Simulation summary

tetragonal YMn2Si2C (space group P4/mmm)
functional: r2SCAN
net magnetic moment: 0.0 μB per atom

cubic FeCo3 intermetallic (space group Pm-3m)
functional: r2SCAN
net magnetic moment: 2.0 μB per atom

La4IrCu3 (space group Pmm2)
functional: r2SCAN
net magnetic moment: 0.1 μB per atom

Y7Al2Te2 (space group Imm2)
functional: r2SCAN
net magnetic moment: 0.0 μB per atom

monoclinic Ti4VFe intermetallic (space group C2/m)
functional: r2SCAN
net magnetic moment: 0.0 μB per atom

tetragonal thallium manganese tin telluride (Tl2MnSnTe4) (space group I-42m)
functional: r²SCAN+rVV10
net magnetic moment: 0.0 μB per atom

tetragonal Ti3VRu2 intermetallic (space group P4/mmm)
functional: r2SCAN
net magnetic moment: 0.0 μB per atom

trigonal yttrium technetium oxide (YTc2O8) (space group P-3m1)
functional: r²SCAN+rVV10
net magnetic moment: 0.1 μB per atom

tetragonal silver cobalt iodide (Ag2CoI4) (space group I-42m)
functional: r²SCAN+U+rVV10
net magnetic moment: 0.0 μB per atom

orthorhombic lead uranium sulfide (PbUS3) (space group Pnma)
functional: r²SCAN+rVV10
net magnetic moment: 0.4 μB per atom

tetragonal MoMnPd4 intermetallic (space group P4/mmm)
functional: r2SCAN
net magnetic moment: 0.0 μB per atom

CoZn5 (space group Cmmm)
functional: r2SCAN
net magnetic moment: 0.0 μB per atom

K2NaThF8 (space group Pmmm)
functional: r2SCAN
net magnetic moment: 0.1 μB per atom

trigonal thorium americium oxide (ThAm2O6) (space group P-3m1)
functional: r2SCAN
net magnetic moment: 1.1 μB per atom

InAlRuO6 (space group P-31c)
functional: r2SCAN
net magnetic moment: 0.2 μB per atom

LaY2Mg3 (space group P4/mmm)
functional: r2SCAN
net magnetic moment: 0.0 μB per atom